Task: estimate the GGA-PBEsol result for CaZrPbO5 (space group P-1) (+2.4% uniaxial strain along [100]).
Answer: energy relative to the unstrained cell 3.357 meV/atom and uniaxial stress, positive in tension 3.205 GPa

Task: estimate the PBEsol+D3(BJ) result for AsMg4P2Rb (space group No. 123) (+3.6% uniaxial strain along [100]).
Answer: energy relative to the unstrained cell 8.322 meV/atom and uniaxial stress, positive in tension 3.132 GPa

Task: estimate the PET-OMat-S (machine-learned potential) result for Ba3O9SrTa2 (space group No. 164) (+2.4% biaxial strain in the (10-10) plane).
Answer: energy relative to the unstrained cell 8.665 meV/atom and mean in-plane stress, positive in tension 3.460 GPa

Task: estimate the GGA-PBEsol result for zinc-blende AsB (+5.4% shear strain between [110] and [001]).
Answer: energy relative to the unstrained cell 18.46 meV/atom and shear stress 8.028 GPa